First-principles data

We ran r2SCAN+rVV10 on bare rutile SnO₂(110) after adsorption of 4.7 H per nm² (1.29 nm² cell) (remark: a rebuilt layer, which a real surface needn't reach; electrons probably enter the slab's conduction band, so it's sensitive to the cell and method; sensitive to the slab's thickness) and found that its N_broken (back bonds, per cell) is 3.

We ran r2SCAN+rVV10 on initially bare α-MoO3(010), after replacing 7.0 O per nm² by S (1.29 nm² cell) (remark: the slab may be too thin) and found that its N_broken (back bonds, per cell) is 0.

When initially unpassivated rhodium (100) surface with nitrogen adsorbed to an areal density of 13.9 atoms/nm² (1.15 nm² cell) is calculated with r2SCAN+rVV10 (remark: a rebuilt layer, which a real surface needn't reach; its electronic state is in doubt; r2SCAN+rVV10's magnetism here may be an artefact), the N_broken (back bonds, per cell) is 20.

We ran r2SCAN+rVV10 on 4H-SiC(112̄0), originally bare, with an adsorbed HCl density of 11.2 nm⁻² (1.07 nm² cell) (remark: a rebuilt layer, which a real surface needn't reach) and found that its N_broken (back bonds, per cell) is 4.

We ran r2SCAN+rVV10 on AlN(0001) with 75% of the surface Al atoms terminated by OH and 25% by H₂O, after adsorption of 8.0 HCl/nm² (1.00 nm² cell) (remark: a rebuilt layer, which a real surface needn't reach; the polar slab has an unscreened field; the starting surface has a lower form) and found that its N_broken (back bonds, per cell) is 9.

We ran r2SCAN+rVV10 on tetragonal SrTiO₃(001) (SrO termination), clean at the outset, carrying 2.5 adsorbed HCl per nm² (1.21 nm² cell) and found that its N_broken (back bonds, per cell) is 0.

We ran r2SCAN+rVV10 on GaN(101̄0) passivated by one NH₂ on each outermost Ga and one H on each outermost N, after replacing 4.1 NH₂ per nm² by Cl (0.99 nm² cell) and found that its N_broken (back bonds, per cell) is 0.

We ran r2SCAN+rVV10 on the reconstructed (101) surface of α-cristobalite SiO₂ with NH₂, with 4.9 HF per nm² adsorbed (1.63 nm² cell) (remark: the surface is metastable, as it has a lower form) and found that its N_broken (back bonds, per cell) is 0.

We ran r2SCAN+rVV10 on NbN (100) surface, bare before adsorption, with 10.3 × 10¹⁴ H atoms/cm² adsorbed (0.78 nm² cell) (remark: a rebuilt layer, which a real surface needn't reach) and found that its N_broken (back bonds, per cell) is 4.

When initially bare α-Al2O3(1-102), after replacing 1.6 O per nm² by 2 Br each (1.22 nm² cell) is calculated with r2SCAN+rVV10 (remark: a rebuilt layer, which a real surface needn't reach), the N_broken (back bonds, per cell) is 3.

When a rearranged configuration of F-bearing a-HfO₂ after F-for-O substitution (1.7 O nm⁻², 2 F per O) (1.20 nm² cell) is calculated with r2SCAN+rVV10 (remark: a rebuilt layer, which a real surface needn't reach; one patch of a glass that a learned potential made), the N_broken (back bonds, per cell) is 8.

We ran r2SCAN+rVV10 on diamond(111), with one H on each top C atom, after replacing 9.1 H per nm² by Cl (0.88 nm² cell) and found that its N_broken (back bonds, per cell) is 0.

We ran r2SCAN+rVV10 on cubic TaN(100), bare before modification, with each of 10.4 N per nm² replaced by 2 O (0.77 nm² cell) (remark: a rebuilt layer, which a real surface needn't reach; r2SCAN+rVV10's magnetism here may be an artefact; the slab may be too thin; the starting surface has a lower form) and found that its N_broken (back bonds, per cell) is 7.

When initially bare Co(0001), after adsorbing 19.0 Cl per nm² (0.63 nm² cell) is calculated with r2SCAN+rVV10 (remark: a lower structure may exist; a rebuilt layer, which a real surface needn't reach), the N_broken (back bonds, per cell) is 23.

We ran r2SCAN+rVV10 on initially bare Cu(100), after adsorbing 23.7 F per nm² (1.01 nm² cell) (remark: a rebuilt layer, which a real surface needn't reach) and found that its N_broken (back bonds, per cell) is 44.